{"formula": "a-SiO2 with a surface OH coverage of 4.1 per nm²", "case": "reaction O-H* + MoCl5 → O-MoCl4* + HCl at a full inhibitor layer of acetic acid (bound by AcOH + OH* → C2H3O2* + H2O; 3.4 per nm²), surface cell area 1.45 nm²", "xc": "rev-vdW-DF2//r2SCAN+rVV10", "remark": "not checked against measurements; one patch of a glass that a learned potential made; the slab has a lower form", "transition-state energy (relative to the separated reactants) [eV]": 1.44, "activation barrier (from the adsorbed state) [eV]": 2.43, "shift of the transition-state energy by the inhibitor (inhibited less uninhibited surface, each at its best site) [eV]": 1.75, "reaction energy (from the separated reactants to the adsorbed products) [eV]": 0.10, "reaction energy (from the separated reactants to the separated products) [eV]": 0.58}
{"formula": "a-HfO2 with a surface OH coverage of 6.7 per nm²", "case": "reaction [C5H13O2Si]* + Ru(EtCp)2 → EtCp* + [C5H13O2Si]Ru(EtCp)* (Ru(EtCp)2 = bis(ethylcyclopentadienyl)ruthenium) at a full inhibitor layer of trimethoxy(propyl)silane (bound by Si(nPr)(OMe)3 + H* → SiC5H13O2* + CH4O; 2.5 per nm²), surface cell area 1.19 nm²", "xc": "optB88-vdW//r2SCAN+rVV10", "remark": "not checked against measurements; from a constrained structure, not a true saddle; one patch of a glass that a learned potential made", "transition-state energy (relative to the separated reactants) [eV]": 4.09, "activation barrier (from the adsorbed state) [eV]": 5.06}
{"formula": "bare W(110)", "case": "reaction [CH3S]* + MoCl5 → Cl* + [CH3S]MoCl4* at a full inhibitor layer of methanethiol (bound by MeSH → CH3S* + ½ H2; 8.1 per nm²), 1.48 nm² cell", "xc": "optB88-vdW//r2SCAN+rVV10", "remark": "not checked against measurements; a lower path may exist; from a constrained structure, not a true saddle", "transition-state energy (relative to the separated reactants) [eV]": 0.95}
{"formula": "hydroxylated m-ZrO2(-111) surface (4.5 bridging OH/nm²)", "case": "reaction O-[C4H12NSi]* + MoO2Cl2 → O-MoOCl2(O[C4H12NSi])* at a full inhibitor layer of bis(dimethylamino)dimethylsilane (bound by SiMe2(NMe2)2 + H* → SiC4H12N* + C2H7N; 2.3 per nm²), surface cell area 1.33 nm²", "xc": "rev-vdW-DF2//r2SCAN+rVV10", "remark": "not checked against measurements; the reference layer relaxed to a lower form; the top may be a constrained point on the way into the layer", "transition-state energy (relative to the separated reactants) [eV]": 1.68}
{"formula": "clean Mo(110) surface", "case": "reaction HfCl4 → HfCl3* + Cl* at a full inhibitor layer of butanethiol (bound by BuSH → C4H9S* + ½ H2; 5.9 per nm²), surface cell area 1.54 nm²", "xc": "r2SCAN+rVV10", "remark": "not checked against measurements; the inhibitors move aside, over an unknown barrier; the top may be a constrained point on the way into the layer", "transition-state energy (relative to the separated reactants) [eV]": 3.02, "shift of the transition-state energy by the inhibitor (inhibited less uninhibited surface, each at its best site) [eV]": 6.20}
{"formula": "a-WO3 with 4.1 OH/nm² (W native oxide model)", "case": "reaction [C2H3O2]* + MoO2Cl2 → Cl* + [C2H3O2]MoO2Cl at a full inhibitor layer of acetic acid (bound by AcOH + OH* → C2H3O2* + H2O; 3.4 per nm²), surface cell area 1.46 nm²", "xc": "r2SCAN+rVV10", "remark": "not checked against measurements; one patch of a glass that a learned potential made", "transition-state energy (relative to the separated reactants) [eV]": 1.12, "activation barrier (from the adsorbed state) [eV]": 2.05, "reaction energy (from the separated reactants to the adsorbed products) [eV]": -0.24, "reaction energy (from the separated reactants to the separated products) [eV]": 0.19}
{"formula": "amorphous Si3N4 with 4.3 NH2 and 4.3 NH per 100 Å² of surface", "case": "reaction [C2H2N3]* + Hf(NMe2)4 → NMe2* + [C2H2N3]Hf(NMe2)3 (Hf(NMe2)4 = tetrakis(dimethylamido)hafnium) at a full inhibitor layer of 1,2,4-triazole (bound by triazole + NH2* → C2H2N3* + NH3; 3.4 per nm²), surface cell area 1.16 nm²", "xc": "HSE06-D3(BJ)//r2SCAN+rVV10", "remark": "not checked against measurements; its edge-sharing tetrahedra may be unusually reactive; one patch of a glass that a learned potential made; the slab has a lower form", "transition-state energy (relative to the separated reactants) [eV]": 0.72, "activation barrier (from the adsorbed state) [eV]": 1.84, "reaction energy (from the separated reactants to the adsorbed products) [eV]": -1.85, "reaction energy (from the separated reactants to the separated products) [eV]": -0.87}
{"formula": "amorphous Al2O3 with 7.2 OH per nm²", "case": "reaction O-H* + Mo(NtBu)2(NMe2)2 → O-Mo(NtBu)2(NMe2)* + HNMe2 (Mo(NtBu)2(NMe2)2 = bis(tert-butylimido)bis(dimethylamido)molybdenum) at a full inhibitor layer of butylphosphonic acid (bound by BuPO3H2 + OH* → PC4H10O3* + H2O; 5.4 per nm²), 1.11 nm² cell", "xc": "r2SCAN+rVV10", "remark": "not checked against measurements; from a constrained structure, not a true saddle; one patch of a glass that a learned potential made; the reference layer relaxed to a lower form; the slab has a lower form", "transition-state energy (relative to the separated reactants) [eV]": 17.11, "shift of the transition-state energy by the inhibitor (inhibited less uninhibited surface, each at its best site) [eV]": 18.30}
{"formula": "bare Cu(111)", "case": "reaction [C6H6N]* + Hf(MeCp)2Me(OMe) → Me* + [C6H6N]Hf(MeCp)2(OMe) (Hf(MeCp)2Me(OMe) = methoxo(methyl)bis(methylcyclopentadienyl)hafnium) at a full inhibitor layer of aniline (bound by aniline → C6H6N* + ½ H2; 5.4 per nm²), less one molecule per cell,, 1.48 nm² cell", "xc": "r2SCAN+rVV10", "remark": "not checked against measurements; a higher saddle may lie on the way; a surface atom is drawn up, over an unknown barrier; an inhibitor lifts off the surface, over an unknown barrier; from a constrained structure, not a true saddle", "transition-state energy (relative to the separated reactants) [eV]": 1.43, "activation barrier (from the adsorbed state) [eV]": 2.05}
{"formula": "bare NiSi(010), in the setting Pnma, whose b is the shortest axis", "case": "reaction HfCl4 → HfCl3* + Cl* at a full inhibitor layer of (dimethylamino)trimethylsilane (bound by SiMe3(NMe2) → SiC5H14N* + ½ H2; 0.9 per nm²), 1.13 nm² cell", "xc": "r2SCAN+rVV10", "remark": "not checked against measurements; the slab has a lower form", "transition-state energy (relative to the separated reactants) [eV]": -1.08, "activation barrier (from the adsorbed state) [eV]": 0.67, "shift of the transition-state energy by the inhibitor (inhibited less uninhibited surface, each at its best site) [eV]": 0.66, "reaction energy (from the separated reactants to the adsorbed products) [eV]": -1.59}
{"formula": "clean Ru(0001) surface", "case": "reaction [C5H6O2]H* + Ru(EtCp)2 → [C5H6O2]Ru(EtCp)* + EtCpH (Ru(EtCp)2 = bis(ethylcyclopentadienyl)ruthenium) at a full inhibitor layer of acetylacetone (enol) (bound by Hacac → C5H7O2* + ½ H2; 2.5 per nm²), surface cell area 1.57 nm²", "xc": "optB88-vdW//r2SCAN+rVV10", "remark": "not checked against measurements", "transition-state energy (relative to the separated reactants) [eV]": 1.58, "activation barrier (from the adsorbed state) [eV]": 2.74, "reaction energy (from the separated reactants to the adsorbed products) [eV]": 0.46, "reaction energy (from the separated reactants to the separated products) [eV]": 1.96}
{"formula": "clean Co(0001) surface", "case": "reaction MoO2Cl2 → MoOCl2* + O* at a full inhibitor layer of (dimethylamino)trimethylsilane (bound by SiMe3(NMe2) → SiC5H14N* + ½ H2; 2.0 per nm²), less one molecule per cell,, surface cell area 1.47 nm²", "xc": "optB88-vdW//r2SCAN+rVV10", "remark": "not checked against measurements", "transition-state energy (relative to the separated reactants) [eV]": -2.06, "activation barrier (from the adsorbed state) [eV]": 0.51, "shift of the transition-state energy by the inhibitor (inhibited less uninhibited surface, each at its best site) [eV]": -0.55, "reaction energy (from the separated reactants to the adsorbed products) [eV]": -2.09}
{"formula": "bare TiN(100)", "case": "reaction WF6 → WF6* (between the inhibitors) at a full inhibitor layer of acetylacetone (enol) (bound by Hacac → C5H7O2* + ½ H2; 3.4 per nm²), less one molecule per cell,, 1.78 nm² cell", "xc": "optB88-vdW//r2SCAN+rVV10", "remark": "not checked against measurements; the top may be a constrained point on the way into the layer", "transition-state energy (relative to the separated reactants) [eV]": -0.82}
{"formula": "amorphous Y2Si2O7", "case": "reaction Y-O + H2O → Y-OH + H-O of one molecule with one Y-O bond, at one 2.31 Å bond picked as typical, with the attacked Y bonded to 7 O, and the leaving O to 1 Si and 2 Y at angles of 87° and 127° to the bond", "xc": "r2SCAN+rVV10", "remark": "barely checked against measurements; a learned potential made the glass; other bonds change too; probably about 0.2 eV too low, to judge by coupled cluster on molecules; the search is unsure in glasses with a metal; the highest of 2 saddles; the H passes by way of another atom; the attacked bond doesn't fully break", "transition-state energy (relative to the free gas and the empty glass) [eV]": 0.53}